formula, space group, case, theory, remark, result
UMoC2, Pnma, "(102) surface, ending in U over C, U and MoC2", DFT (r2SCAN), -, vacuum work function 3.05 eV
ScSiTe₃, P-31m, point defect Sb_{Te}, r2SCAN+rVV10 with HSE06 band edges, -, number of unpaired electrons in the 0 charge state 1; number of unpaired electrons in the -1 charge state 0.00
Zn₃CaO₄, Cm, point defect Znᵢ, hybrid DFT (HSE06), further charges may be stable, trap level Et − Ev (+2/+1) 2.85 eV; trap depth Ec − Et (+2/+1) 0.17 eV; trap level Et − Ev (+1/0) 2.98 eV; trap depth Ec − Et (+1/0) 0.04 eV
Sc2FeSi2, C2/m, "Fe and Si on each other's sites, charge: 0", DFT (r2SCAN), -, energy required to interchange two atoms on nearby lattice sites 1.97 eV
SnZn₂GeN₄, I-4, "(001) facet, terminated by Zn (out of ZnSn) over 2 N, from the bulk band edges", hybrid DFT (HSE06), -, ionization potential 5.19 eV
Zn₄HfMg, P6/mmm, "(10-12) facet, terminated by Zn over Zn and MgHf", DFT (r2SCAN), -, outward relaxation of surface Zn atoms relative to the slab center -0.29 Å
Nb₄ScC₄, I4/m, "(110) facet, terminated by Sc over NbC and, on the other side, terminated by NbC over C", DFT (r2SCAN), -, mean E_surf 2.36 J/m^2; mean tensile surface stress τ (in-plane average) 2.1 N/m
ZnCdS₂, Pna2₁, point defect Li_{Cd}, hybrid DFT (HSE06), further charges may be stable, trap level Et − Ev (+1/-1) 0.38 eV; trap depth Ec − Et (+1/-1) 2.31 eV
K2Zn(H2P2O7)2·2H2O, P-1, interstitial O, r2SCAN with HSE06 band edges, -, number of unpaired electrons in the +2 charge state 0.00; number of unpaired electrons in the +1 charge state 1; number of unpaired electrons in the 0 charge state 0.00; number of unpaired electrons in the -1 charge state 1; number of unpaired electrons in the -2 charge state 0.00
In4As3P, P-43m, Sn on In's site, r2SCAN+rVV10 with HSE06 band edges, -, trap level Et − Ev (+1/0) 0.65 eV; trap depth Ec − Et (+1/0) 0.00 eV
BeLiP, P4/nmm, "point defect Hᵢ, in the growth that favours it most", r2SCAN with HSE06 band edges, further charges may be stable, "E_f(q = +1, EF = E_VBM) 1.28 eV; E_f(q = -1, EF = E_VBM) 3.21 eV"
CdNaAs, Pnma, "point defect O_{As}, in the growth that favours it most", r2SCAN with HSE06 band edges, -, "E_f(q = +1, EF = E_VBM) 1.31 eV; E_f(q = 0, EF = E_VBM) 1.55 eV"
β-lithium ammonium sulfate, Pna2₁, "(110) facet, terminated by O over 2 H, from the bulk band edges", DFT (r2SCAN), -, ionization potential 6.81 eV
Heusler InNi₂Mg, -, "(111) facet, terminated by a half layer of Mg over Ni", DFT (r2SCAN), -, γ_surf 1.56 J/m^2
layered perovskite MgRb₂F₄, -, "(116) facet, terminated by RbF over a half layer of F and Mg, from the bulk band edges", hybrid DFT (HSE06), -, E_vac − E_CBM -0.48 eV
α-tellurium dioxide, -, "point defect F_{O}, in the growth that favours it most", r2SCAN with HSE06 band edges, -, "E_f(q = +1, EF = E_VBM) -1.71 eV; E_f(q = 0, EF = E_VBM) 1.33 eV; E_f(q = -1, EF = E_VBM) 3.94 eV"